formula	space group	functional	remark	hole effective mass mh* harmonically averaged over directions [mₑ]
MgAl2HfO6	No. 146	r2SCAN	doubtful	1.141